Calculations on Li2GdSiN3 in C2/m, monoclinic with DFT-r2SCAN yield a largest site-resolved magnetic moment of 6.86 μB, a μ_0M_s of 0.00 T and an energy of the lowest non-ferromagnetic order relative to the ferromagnetic state of -2 meV per magnetic atom.
Calculations on Cu2NiAl in P4/mmm with DFT-r2SCAN yield a bulk modulus B of 169 GPa.
Calculations on Tl16La16RhTi14VO64 in P4mm, tetragonal with r²SCAN+U+rVV10 yield a calculated E_gap with SO coupling of 1.17 eV.
Calculations on the Hf8N(121) surface in Pnnm, orthorhombic with DFT-r2SCAN yield a surface energy of 2.28 J m⁻².
Calculations on the K2NaSrCaY3Mn4O16(001) surface in P-1, triclinic with DFT-r2SCAN yield a surface energy of 0.31 J m⁻².
Calculations on Ni12Ga4N3 in Im-3m, cubic with DFT-r2SCAN yield an E_f of -0.18 eV per atom.
Calculations on BaPt8HgSi8 in P4/m with DFT-r2SCAN yield an E_f of -0.73 eV per atom.
With PET-MAD, by classical dynamics, we obtain for Zr3O3N2 in P-1, triclinic (temperature: 1200) a linear thermal expansivity α averaged over 300–1200 K in MD with a foundation potential of 5.7 10⁻⁶/K.
With DFT-r2SCAN, we obtain for NaMn3Ir2As in P4/nmm, tetragonal a volume of 16.0 Å³ per atom.
Calculations on Ga6AlAs4Te4 in F-43m, cubic with r²SCAN+rVV10 yield a volume of 26.2 Å³ per atom.
Calculations on Ca2ZnGe2O7 in P-42_1m, tetragonal with DFT-r2SCAN yield a high-frequency dielectric constant ε_∞ (r2SCAN) of 3.13.
Calculations on the dibismuth trimolybdenum dodecaoxide(110) surface in Pba2, orthorhombic with DFT-r2SCAN yield a surface energy of 0.30 J m⁻².